Calculated properties

When F on the Te site in zinc blende CdTe (charge +1, atom: Cd with 3 Te at 2.76 Å, 4.1 Å from the defect) is calculated with PBEsol ΔSCF on r2SCAN geometries (remark: such values missed their lab check, which had only other elements), the core-level Cd 3d binding-energy shift (relative to the perfect crystal) is 0.65 eV.